formula & symmetry & case & functional & remark & average outward breathing displacement of the defect's nearest neighbours [angstrom] & maximum host-atom displacement [angstrom] \\
\hline
Ge5Si & Imm2 & neutral Si-on-Ge antisite (next to 2 Ge and 2 Si), under -0.75% of biaxial strain in the (001) plane, 54-atom cell & GGA-PBEsol & - & -0.035 & 0.036 \\
CaCdSn & P31m & neutral vacant Sn site (next to 3 Ca and 6 Cd), 27-atom supercell & LDA & - & -0.151 & 0.182 \\
GeSc2SeTe3 & Imm2 & neutral Sc vacancy (next to 2 Se and 4 Te), 35-atom cell & GGA-PBEsol & - & 0.068 & 0.549 \\
spinel Na2WO4 & - & neutral vacant W site, 56-atom supercell & GGA-PBEsol & - & -0.501 & 0.501 \\
corundum-type Cr2O3 & - & neutral vacant Cr site, 40-atom supercell & GGA-PBEsol & - & 0.099 & 0.129 \\
HfSn2GeO8 & Immm & neutral vacant O site (next to 1 Ge and 2 Sn), 24-atom supercell & GGA-PBEsol & - & -0.020 & 0.193 \\
CdZn2S3 & R3 & neutral vacant Cd site (site 1 of 2), 24-atom supercell & GGA-PBE & - & -0.122 & 0.145 \\
W2AlN & P63/mmc & neutral Al vacancy, 32-atom cell & GGA-PBEsol & - & 0.000 & 0.027 \\
orthorhombic RuB2 & - & neutral B-on-Ru antisite defect, 24-atom supercell & r²SCAN & - & -0.074 & 0.123 \\
ordered KO3Br0.5Cl0.5 & R3m & neutral vacant K site (site 1 of 2), 70-atom supercell & r²SCAN & - & 0.257 & 0.490 \\
Nb3VSe8 & P3m1 & neutral vanadium-on-Nb antisite defect (site 3 of 3), 36-atom supercell & PBE+D3(BJ) & - & -0.067 & 0.070 \\
MnRu3 & P63/mmc & neutral Ru-on-Mn antisite defect, 24-atom supercell & GGA-PBEsol & - & 0.022 & 0.027 \\
YIr2Si2 & I4/mmm & neutral Si-on-Ir antisite, 25-atom cell & r²SCAN & - & 0.053 & 0.055 \\
B2NP & R3m & neutral vacant B site (next to 3 N and 1 P), 28-atom supercell & GGA-PBE & - & 0.237 & 0.400 \\
LaSi2NbO8 & I-4m2 & neutral vacant Si site (site 2 of 2), 36-atom supercell & GGA-PBE & - & -0.202 & 0.543 \\
ordered In0.25Ga0.75N & P63mc & neutral vacant Ga site, 32-atom supercell & GGA-PBE & - & 0.232 & 0.288 \\
ordered Ga0.5Al0.5Sb0.25P0.25As0.5 & Fmm2 & neutral vacant Ga site, 32-atom supercell & r²SCAN & - & -0.156 & 0.482 \\
ScTaO4 & Cmmm & neutral Sc-on-Ta antisite defect, 24-atom supercell & GGA-PBE & - & 0.101 & 0.127 \\
IrCuAl4 & I422 & neutral Ir-on-Cu antisite, 24-atom cell & GGA-PBE & - & 0.000 & 0.102 \\
TiSiC2 & P3m1 & neutral Si-on-Ti antisite defect (site 2 of 2), 32-atom supercell & r²SCAN & - & -0.113 & 0.146 \\
HfNbC2 & P4/mmm & neutral Nb vacancy, 32-atom cell & GGA-PBEsol & - & 0.094 & 0.126 \\
NaCl-type GdS & - & neutral vacant S site, 32-atom supercell & GGA-PBEsol & not the ground state & 0.035 & 0.035 \\
Li3BS3 & Pnma & neutral vacant S site (site 1 of 2), 28-atom supercell & GGA-PBEsol & - & -0.260 & 0.365 \\
Pb2TiSnO6 & Pmm2 & neutral vacant O site (site 1 of 5), 30-atom supercell & GGA-PBE & - & 0.210 & 0.312 \\
Na3SbO3 & I-43m & neutral vacant Sb site, 28-atom supercell & GGA-PBEsol & - & 0.270 & 0.271 \\
half-Heusler YPtBi & - & neutral vacant Bi site, 24-atom supercell & r²SCAN & - & 0.098 & 0.098 \\
LiPd7 & Fm-3m & neutral vacant Li site, 32-atom supercell & r²SCAN & - & -0.022 & 0.022 \\
AgCuO & Cmme & neutral Cu-on-Ag antisite defect, 24-atom supercell & GGA-PBE & - & -0.279 & 0.282 \\
GeSi2 & P3m1 & neutral vacant Si site (site 3 of 8), 48-atom supercell & LDA & - & -0.277 & 0.692 \\
ordered LiIn0.5Al0.5S2 & I-4 & neutral In-on-Al antisite defect, 32-atom supercell & GGA-PBEsol & - & 0.189 & 0.190 \\
Li3FeF6 & P-31m & neutral Li vacancy (site 1 of 2), 30-atom cell & LDA & - & 0.144 & 0.162 \\
Mg2CdZn3O6 & P3m1 & neutral Cd-on-Mg antisite (site 1 of 2), 36-atom cell & GGA-PBE & - & 0.199 & 0.252 \\